When yttrium- and fluorine-doped tetragonal Hf0.5Zr0.5O2 (space group P42/nmc) with Y on 3.12% of the cation sites and F on 1.56% of the anion sites (stress-free, Zr16Hf15YO63F SQS supercell, one configuration) is calculated with r2SCAN+rVV10, the effective coordination number of Y is 7.5, the mean bond length of Y is 2.276 Å, the effective coordination number of Hf is 6.5, the mean bond length of Hf is 2.138 Å, the effective coordination number of Zr is 6.7 and the mean bond length of Zr is 2.154 Å.
When non-polar orthorhombic (Pbcn) HfO2 with Y on 6.25% of the cation sites and Ta on 6.25% of the cation sites (clamped to the polar phase's (001) plane at -2% biaxial strain, in its own lowest orientation, one quasi-random Hf28Y2Ta2O64 cell) is calculated with r2SCAN+rVV10, the effective coordination number of Y is 5.8, the mean bond length of Y is 2.216 Å, the effective coordination number of Hf is 5.8, the mean bond length of Hf is 2.074 Å, the effective coordination number of Ta is 5.6 and the mean bond length of Ta is 1.982 Å.
We ran r2SCAN+rVV10 on m-ZrO2 (space group P21/c) with substitutional Y at 6.25% of cation sites and H at 3.12% of anion sites (stress-free, Zr30Y2O62H2 SQS supercell, one configuration) and found that its effective coordination number of Y is 6.9, its mean bond length of Y is 2.244 Å, its effective coordination number of Zr is 6.7, its mean bond length of Zr is 2.140 Å, its effective coordination number of O is 3.4 and its mean bond length of O is 2.146 Å.